r2SCAN, without spin-orbit coupling, over all directions run on BaLa4Ti4O15 (space group P3c1, trigonal) finished: electron band mass = 3.64 m0
r2SCAN, without spin-orbit coupling, over all directions run on CaReN3 (space group C2/c) finished: electron band mass = 2.48 m0